First-principles data

| crystal | space group | case | functional | result |
|---|---|---|---|---|
| alpha-CF4 | C2/c | at 4 GPa | HSE06+D3 | d_max from C to its first coordination shell 1.322 angstrom; dilatation ΔV/V -21.83 % |
| C₂₀H₁₂N₄NiS₈ | P-1 | - | rVV10 | d_max from C to its first coordination shell 1.503 angstrom |
| Al₄CO₄ | Cmc2₁ | +0.5% uniaxial strain parallel to [001] | r²SCAN | d_max from C to its first coordination shell 1.955 angstrom; mean transverse strain ε_trans -0.145 % |
| Mo2C | Pbcn | +1% biaxial strain in the (100) plane | r²SCAN | d_max from C to its first coordination shell 2.139 angstrom; strain along the (100) plane normal -0.921 % |
| AgNCO | P2₁/m | at 1.5 GPa | r2SCAN+D3(BJ) | d_max from C to its first coordination shell 1.198 angstrom; dilatation ΔV/V -5.075 % |
| Y₂C₃N₆ | C2/m | biaxial ε∥ = +2.4%, (001) plane | r²SCAN | d_max from C to its first coordination shell 1.242 angstrom; strain along the (001) plane normal -0.812 % |
| C₈H₂₀AsLiO₄ | C2/c | at 6 GPa | r2SCAN+D3(BJ) | d_max from C to its first coordination shell 1.098 angstrom; dilatation ΔV/V -23.13 % |
| C₁₈H₁₀Cl₂N₂O₄ | P2₁/c | at 3 GPa | r2SCAN+D3(BJ) | d_max from C to its first coordination shell 1.524 angstrom; dilatation ΔV/V -11.22 % |
| CH₅NO₂ | Pc | at 2 GPa | HSE06+D3 | d_max from C to its first coordination shell 1.102 angstrom; dilatation ΔV/V -8.784 % |
| HfZr₅C₆ | C2/m | biaxial ε∥ = +1.5%, (100) plane | r²SCAN | d_max from C to its first coordination shell 2.382 angstrom; strain along the (100) plane normal -0.781 % |
| Si2CGe | Pmc21 | -1.5% biaxial strain in the (100) plane | r²SCAN | d_max from C to its first coordination shell 1.987 angstrom; strain along the (100) plane normal 0.629 % |
| C₁₂H₄P₂Se₂ | P-1 | at 6 GPa | HSE06+D3 | d_max from C to its first coordination shell 1.545 angstrom; dilatation ΔV/V -26.72 % |
| C18H12P4 | P-1 | at 2 GPa | HSE06+D3 | d_max from C to its first coordination shell 1.438 angstrom; dilatation ΔV/V -15.65 % |
| C₄H₅BrN₂O | P-1 | biaxial ε∥ = -3%, (001) plane | HSE06+D3 | d_max from C to its first coordination shell 1.471 angstrom |
| Si₃GeC₂ | Cmc2₁ | +0.5% uniaxial strain parallel to [100] | HSE | d_max from C to its first coordination shell 1.944 angstrom; mean transverse strain ε_trans -0.081 % |
| C₁₀F₈ | P2₁/c | at 1 GPa | r2SCAN+D3(BJ) | d_max from C to its first coordination shell 1.433 angstrom; dilatation ΔV/V -7.040 % |